Computed values

Sr4PdSe3 in Pm-3m was studied in r2SCAN+rVV10, where its bulk elastic modulus equals 45 GPa.
Within DFT-r2SCAN, NaW3C2N2 in P-3m1 is found to have a bulk elastic modulus of 226 GPa.
Cu2SeS in I-42d was studied in DFT-PBEsol, where its bulk elastic modulus equals 90 GPa.
Within DFT-r2SCAN, Cs2Ca4SiAs2 in I4/mmm is found to have a bulk elastic modulus of 26 GPa.